DFT results

crystal, theory, remark, result
"Pb₂OClF(010) on top of Ge(110), fit 3", r2SCAN+rVV10, -, work of interfacial separation 0.562 J/m2; shortest interatomic distance across the interface 2.38 Å; interfacial dipole shift 0.122 eV
"Al(100) on top of NiMnSb(110), fit 3", r2SCAN+rVV10, -, work of interfacial separation 2.09 J/m2; shortest interatomic distance across the interface 2.31 Å; contact potential difference Φ(Al) − Φ(NiMnSb) -0.181 eV
R-3m Ti5Al2C3(0001) on Cmcm ZrSi(111), r2SCAN+rVV10, -, work of interfacial separation 3.69 J/m2; shortest interatomic distance across the interface 2.52 Å; contact potential difference Φ(Ti₅Al₂C₃) − Φ(ZrSi) 0.670 eV
K(110)/C-terminated WC(0001), r2SCAN+rVV10, -, "work of separation (WoS) 1.77 J/m2; effective work of adhesion min(W_sep, 2γ_metal) 0.265 J/m2; contact angle θ 0 °; metal–substrate distance 2.18 Å"
CaCO₃(10-11) on top of ZnO(11-20), r2SCAN+rVV10, -, work of interfacial separation 0.797 J/m2; shortest interatomic distance across the interface 1.99 Å; interfacial dipole shift -0.882 eV
LiPb(11-20) on top of LaMg₂(110), r2SCAN+rVV10, -, work of interfacial separation 1.65 J/m2; shortest interatomic distance across the interface 2.97 Å; contact potential difference Φ(LiPb) − Φ(LaMg₂) 0.737 eV
P42/mnm RuIn3(001) on Fm-3m Rb2PtCl6(100), r2SCAN+rVV10, -, work of interfacial separation 0.969 J/m2; shortest interatomic distance across the interface 2.45 Å; interfacial dipole shift 0.646 eV
"GaP(100) on top of cubic ZnS(100), fit 2", r2SCAN+rVV10, -, work of interfacial separation 3.03 J/m2; shortest interatomic distance across the interface 2.30 Å; interfacial dipole shift -0.661 eV
"Ni₃S₂(10-11) on top of Li₂O(111), fit 2", r2SCAN+rVV10, this method failed a lab check: work of separation, work of interfacial separation 0.551 J/m2
"Cu(111) on top of IrGe(001), fit 2", r2SCAN+rVV10, -, work of interfacial separation 2.78 J/m2; shortest interatomic distance across the interface 2.33 Å; contact potential difference Φ(Cu) − Φ(IrGe) 0.209 eV
W(110) on Ti2N(111) (anti-rutile structure), r2SCAN+rVV10, -, "work of separation (WoS) 3.93 J/m2; effective work of adhesion min(W_sep, 2γ_metal) 3.93 J/m2; contact angle θ 89.7 °; metal–substrate distance 2.06 Å"
Fm-3m NbN(100) on I4/mcm Mo5Si3(100), r2SCAN+rVV10, -, work of interfacial separation 2.98 J/m2; shortest interatomic distance across the interface 2.20 Å; contact potential difference Φ(NbN) − Φ(Mo₅Si₃) -1.08 eV
"Cs₂P₃(111) on top of CaO(100), fit 2", r2SCAN+rVV10, -, work of interfacial separation 0.293 J/m2; shortest interatomic distance across the interface 3.15 Å; interfacial dipole shift -0.173 eV
"ZnSe(110) on top of MgO(100), fit 2", r2SCAN+rVV10, -, work of interfacial separation 0.265 J/m2; shortest interatomic distance across the interface 3.09 Å; interfacial dipole shift 0.317 eV
SrPd₅(10-10) on top of BaMoO₄(001), r2SCAN+rVV10, this method failed a lab check: work of separation, work of interfacial separation 0.822 J/m2
AlInN₂(010) [wurtzite (10-10)] on top of BaSnF₆(11-20), r2SCAN+rVV10, -, work of interfacial separation 0.744 J/m2; shortest interatomic distance across the interface 2.12 Å; interfacial dipole shift 0.184 eV
ZrRu(110) on top of HfRu(110), r2SCAN+rVV10, -, work of interfacial separation 5.44 J/m2; shortest interatomic distance across the interface 2.79 Å; contact potential difference Φ(ZrRu) − Φ(HfRu) -0.137 eV
CuGaSe₂(101) on top of hexagonal BN(0001), r2SCAN+rVV10, -, work of interfacial separation 0.238 J/m2; shortest interatomic distance across the interface 3.23 Å; interfacial dipole shift 0.135 eV
HfPdSn(100) on top of Cu₂CdSnTe₄(001), r2SCAN+rVV10, -, work of interfacial separation 2.05 J/m2; shortest interatomic distance across the interface 2.66 Å; interfacial dipole shift -0.418 eV
La₂O₂Te(103) on top of GaSb(110), r2SCAN+rVV10, -, work of interfacial separation 0.583 J/m2; shortest interatomic distance across the interface 1.98 Å; interfacial dipole shift -1.51 eV
cubic CdS(110) on top of GeS(001), r2SCAN+rVV10, -, work of interfacial separation 0.300 J/m2; shortest interatomic distance across the interface 2.59 Å; interfacial dipole shift 0.121 eV
Sr₃SnO(100) on top of GeSe(001), r2SCAN+rVV10, this method failed a lab check: work of separation, work of interfacial separation 1.58 J/m2
P4/mmm TiAlN2(001) [rock salt (100)] on Cmce P(010), r2SCAN+rVV10, this method failed a lab check: work of separation, work of interfacial separation 1.19 J/m2
KYS₂(10-14) on top of SiC(110) [F-43m], r2SCAN+rVV10, -, work of interfacial separation 1.33 J/m2; shortest interatomic distance across the interface 2.30 Å; interfacial dipole shift -2.05 eV